Simulation summary

r²SCAN-D4//ωB97X-D3(BJ) run on oxidative addition (OA) reaction between gaseous Ru(dmbd)(CO)2 and CH3CH2I that produces gaseous Ru(C2H5)(dmbd)I(CO)2, dmbd: 2,3-dimethylbutadiene (remark: the same calculation in ωB97M-V missed its lab check on activation energies; backside and radical paths weren't searched) finished: singlet TS enthalpy relative to isolated reactants (T = 298 K) = 39.5 kJ mol⁻¹